ordered MoS₀.₅SeTe₀.₅ (space group P2₁/m, monoclinic), atomically thin sheet, 1 monolayer | r2SCAN meta-GGA (remark: doubtful) | electron affinity χ: 3.82 eV
Zn₂PI (space group R3m, rhombohedral), atomically thin sheet, 3-layer slab | PBE+D3(BJ) (remark: doubtful) | electron affinity χ: 3.45 eV
ordered MoP₀.₅As₁.₅ (space group Cm, monoclinic) | DFT (PBE) | N(E) within ~0.4 eV of EF: 0.346 states/eV per atom
α-cristobalite SiO2 (space group P41212), (100) surface, 10.2 Å film | BLYP | valence band maximum below the vacuum level: 6.97 eV [experiment: SiO2 (amorphous): ionisation energy 9.4 eV]
ordered Sc₀.₆Ga₀.₄N (space group I4/mmm, tetragonal) | DFT-LDA (remark: doubtful: it includes the strain energy of another functional's geometry) | E_form: -1.51 eV atom⁻¹
2H-MoSe₂, Sb_{Mo}, site fraction 1/8 | HSE06 hybrid DFT | calculated energy separation between the highest filled and lowest empty states: 0.000 eV | total spin magnetic moment of the cell: 1 μ_B | maximum spin magnetic moment on a single atom: 0.287 μ_B
(0 0 1)-oriented MnAu₂ surface (space group I4/mmm, tetragonal), 17.2 Å thin film | DFT (PBEsol) | total magnetic moment per atom: 1.38 μ_B/atom
(1 0 0)-oriented InBi surface (space group P4/nmm, tetragonal), 12.2 Å thin film | RPBE (remark: doubtful) | N(E) within ~0.2 eV of EF: 0.553 states/eV per atom
antiperovskite Sr₃SnO | MACE-MPA-0 (machine-learned potential) | bulk modulus B: 46 GPa
Mg3Bi (space group Pm-3m) | DFT (PBEsol) | N(E) within ~0.2 eV of EF: 0.376 states/eV per atom | Fermi velocity averaged over the Fermi surface: 10.32 10⁵ m/s
(0 1 0)-oriented β-TaNO surface (space group P2₁/c, monoclinic), 10.1 Å thin film | r²SCAN+D3(BJ)-ATM | valence band maximum below the vacuum level: 3.17 eV
C15 KBi₂, neutral v_{Bi}, 24-atom cell, Bi-rich growth conditions | DFT (PBEsol) (remark: doubtful: the k-mesh, or the interpolation on it, may be too coarse) | energy of formation: 1.01 eV
(0001)-oriented Ti₃N₂ surface (space group R3̄c, rhombohedral), 9.5 Å thin film | r2SCAN meta-GGA | surface formation energy: 3.08 J m-2
A15 V₃Si | PW91 (remark: doubtful) | N(E) within ~0.4 eV of EF: 1.182 states/eV per atom
ordered MoS₀.₅Se₀.₇₅Te₀.₇₅ (space group Pm, monoclinic) | rev-vdW-DF2 | N(E) within ~0.4 eV of EF: 0.366 states/eV per atom
CsRbSnBr₆ (space group F4̄3m, cubic) | MACE-MPA-0 (machine-learned potential) | E_form: -1.41 eV atom⁻¹